Q: What does DFT-r2SCAN give for Pd5ZnS (P4/mmm)?
A: The V_zz at the Zn nucleus is -0.37 ×10²¹ V/m², the asymmetry parameter of the electric field gradient at Zn is 0.00, the Zn quadrupolar coupling constant C_Q (absolute value) is 1.08 MHz, the highest pure quadrupole resonance frequency of zinc is 0.325 MHz, the V_zz at the S nucleus is -0.54 ×10²¹ V/m² and the asymmetry parameter of the electric field gradient at S is 0.00.

Q: What does r2SCAN+rVV10 give for the sodium cadmium chloride NaCd2Cl5 (#63)?
A: The V_zz at the Na nucleus is -0.128 ×10²¹ V/m², the asymmetry parameter of the electric field gradient at Na is 0.49, the Na quadrupolar coupling constant C_Q (absolute value) is 0.321 MHz, the highest pure quadrupole resonance frequency of sodium is 0.167 MHz, the V_zz at the Cd nucleus is 4.52 ×10²¹ V/m² and the asymmetry parameter of the electric field gradient at Cd is 0.25.

Task: estimate the r2SCAN+rVV10 result for PtH2Br4 (#2).
Answer: V_zz at the H nucleus 0.48 ×10²¹ V/m², asymmetry parameter of the electric field gradient at H 0.08, H quadrupolar coupling constant C_Q (absolute value) 0.033 MHz and highest pure quadrupole resonance frequency of hydrogen 0.026 MHz

Task: estimate the DFT-r2SCAN result for the La-Mg-Zn compound LaMg4Zn8 (#139).
Answer: V_zz at the La nucleus -4.29 ×10²¹ V/m², asymmetry parameter of the electric field gradient at La 0.00, La quadrupolar coupling constant C_Q (absolute value) 21.4 MHz, highest pure quadrupole resonance frequency of lanthanum 4.58 MHz, V_zz at the Mg nucleus -0.17 ×10²¹ V/m² and asymmetry parameter of the electric field gradient at Mg 0.13

Q: What does DFT-r2SCAN give for the tantalum iron silicide Ta4FeSi (#124)?
A: The V_zz at the Ta nucleus is 12.1 ×10²¹ V/m², the asymmetry parameter of the electric field gradient at Ta is 0.25, the Ta quadrupolar coupling constant C_Q (absolute value) is 926 MHz, the highest pure quadrupole resonance frequency of tantalum is 197 MHz, the V_zz at the Fe nucleus is 2.04 ×10²¹ V/m² and the asymmetry parameter of the electric field gradient at Fe is 0.00.

Q: What does DFT-r2SCAN give for the silver mercury fluoride Ag6HgF8 (#148)?
A: The V_zz at the Ag nucleus is -9.15 ×10²¹ V/m² and the asymmetry parameter of the electric field gradient at Ag is 0.59.

Q: What does DFT-r2SCAN give for the molybdenum iron boride Mo2FeB2 (#127)?
A: The V_zz at the Mo nucleus is -1.31 ×10²¹ V/m², the asymmetry parameter of the electric field gradient at Mo is 0.89, the Mo quadrupolar coupling constant C_Q (absolute value) is 0.698 MHz, the highest pure quadrupole resonance frequency of molybdenum is 0.188 MHz, the V_zz at the Fe nucleus is -0.42 ×10²¹ V/m² and the asymmetry parameter of the electric field gradient at Fe is 0.00.

Task: estimate the DFT-r2SCAN result for the calcium molybdenum boride CaMoB3 (#11).
Answer: V_zz at the Ca nucleus -3.04 ×10²¹ V/m², asymmetry parameter of the electric field gradient at Ca 0.27, Ca quadrupolar coupling constant C_Q (absolute value) 3.00 MHz, highest pure quadrupole resonance frequency of calcium 0.638 MHz, V_zz at the Mo nucleus 5.58 ×10²¹ V/m² and asymmetry parameter of the electric field gradient at Mo 0.64